First-principles data

Crystal; Symmetry; System; Theory; Result
palladium bismuth arsenide Pd5BiAs; P4/mmm; neutral Bi on the Pd site (BiPd) (11-fold site), 28 atoms per supercell; r2SCAN+SOC; electronic density of states near the Fermi level (within about 0.4 eV) 0.498 states/eV per atom
Ta2WS5Se; Cm; N on the S site (NS) (site 3 of 3), 1 of 20 replaced; r2SCAN+D3(BJ); electronic density of states near the Fermi level (within about 0.4 eV) 0.442 states/eV per atom
cobalt palladium arsenide CoPd5As; P4/mmm; neutral As interstitial (As_{i}), 28 atoms per supercell; r²SCAN; "electronic density of states near the Fermi level (within about 0.4 eV) 0.449 states/eV per atom; DOS spin polarization near E_F 5.88 %; net spin magnetic moment per cell 1 Bohr magnetons; maximum local spin moment 2.432 Bohr magnetons"
A15 Mo3Ir; -; Pb on the Ir site (PbIr), 1 of 8 replaced; BEEF-vdW; electronic density of states near the Fermi level (within about 0.4 eV) 1.078 states/eV per atom
AgCuZnGeTe4; I-4; -; HSE06; electronic density of states near the Fermi level (within about 0.4 eV) 0.028 states/eV per atom
Ni5Cu7 intermetallic; P3m1; Mn on the Cu site (MnCu) (site 6 of 7), x_Mn = 14.3%; BLYP; "electronic density of states near the Fermi level (within about 0.4 eV) 1.038 states/eV per atom; DOS spin polarization near E_F -34.57 %; net spin magnetic moment per cell 4.545 Bohr magnetons; maximum local spin moment 2.370 Bohr magnetons"
NiSi; Pmmn; Au substituting for Si, 1 in 16; r²SCAN; electronic density of states near the Fermi level (within about 0.4 eV) 0.211 states/eV per atom
Ti5Au2Al intermetallic; I4/mmm; neutral Au vacancy (VAu), 32 atoms per supercell; MGGAC; electronic density of states near the Fermi level (within about 0.4 eV) 1.027 states/eV per atom